When a (110)-oriented film of TiMoC (about 8 Å thick, with V for the outermost Ti) is calculated with DFT-HSE06, the theoretical Eg is 0.00 eV.